DFT results

At the r2SCAN level, TaNbC (P-3m1) shows a theoretical band gap Eg of 0.00 eV.
At the revTPSS level, TiCrIn5 (Cmmm) shows a total magnetic moment per atom of 0.00 μB/atom.